Compound; System; Theory; Remark; Log10 of the rate constant in s⁻¹ (200 °C); Log10 of the rate constant in s⁻¹ (300 °C); Log10 of the rate constant in s⁻¹ (400 °C)
outward diffusion of B at the W(110) surface; 1.8 B atoms/nm², from its most stable site 2.15 to 4.3 Å deep to that up to 2.15 Å deep; BEEF-vdW + harmonic transition-state theory on rescaled rev-vdW-DF2 geometries and vibrations; not checked against measurements; -4.7; -1.5; 0.6